Within PET-OMAD-S (machine-learned potential), AuZnInSe3 (Cc) (P1 configuration, 71% heteroatomic pairs) is found to have an atomic volume of 25 A^3/atom.

In2Zr2Se3S3 (Pm) ((001) plane strained biaxially by +1%) was studied in PET-OMat-S (machine-learned potential), where its atomic volume equals 26 A^3/atom.

NiPtBi3 (P21/m) (at 2 GPa) was studied in DFT (PBEsol), where its atomic volume equals 22 A^3/atom.

NbWSe2Te2 (P3m1) ((0001) plane strained biaxially by +1%) was studied in rev-vdW-DF2, where its atomic volume equals 24 A^3/atom.

VAu5As (P4/mmm) was studied in PET-OMat-S (machine-learned potential) (remark: not the ground state), where its atomic volume equals 19 A^3/atom.

Zr2InN (P63/mmc) ((0001) plane strained biaxially by -0.8%) was studied in SevenNet-0 (machine-learned potential), where its atomic volume equals 18 A^3/atom.

Ti4MoN5 (I4/mmm) was studied in r2SCAN meta-GGA, where its atomic volume equals 10 A^3/atom.

Ba5YC6 (C2/m) was studied in MACE-MPA-0 (machine-learned potential), where its atomic volume equals 25 A^3/atom.

Ag2Ni5 (I4/mmm) was studied in HSE06 hybrid DFT (remark: doubtful: the cell isn't fully relaxed), where its atomic volume equals 13 A^3/atom.

Within r2SCAN meta-GGA, Nb5Ta (P-62m) is found to have an atomic volume of 19 A^3/atom.

Ba2CuNi3P8 (P-4m2) (-1.2% strain applied along the [110] axis) was studied in PET-MAD-S 1.6 (machine-learned potential), where its atomic volume equals 18 A^3/atom.

Within DFT-LDA, GaMnIr2 (P4/mmm) (FM configuration) is found to have an atomic volume of 13 A^3/atom.

Hf3TaAl2C2 (P-6m2) was studied in r2SCAN meta-GGA, where its atomic volume equals 16 A^3/atom.

BaTl2O4 (Cmcm) was studied in PET-OMAD-S (machine-learned potential), where its atomic volume equals 16 A^3/atom.

Within r2SCAN meta-GGA, WHf3S4Se4 (Cm) (Cm configuration, 33% heteroatomic pairs) is found to have an atomic volume of 23 A^3/atom.

Hf4Zr4Mo3WIr4 (P-43m) ((001) plane strained biaxially by +3%) was studied in DFT (PBEsol), where its atomic volume equals 18 A^3/atom.